Calculations on the reaction Ni(iPr-amd)2* → Ni(iPr-amd)* + iPr-amd* on Al/Ni-terminated NiAl(110) precovered with 12.2 Al per nm² (1.64 nm² cell, iPr-amd: N,N'-diisopropylacetamidinate) with rev-vdW-DF2 (remark: the saddle has no imaginary mode on a rigid slab; the surface itself rearranges) yield a length of the breaking Ni-N bond in the transition state of 3.34 Å, a net atomic Bader charges summed over the adsorbate in the transition state of -3.07 e and a zero-point vibrational energy correction to the forward reaction barrier of -0.01 eV.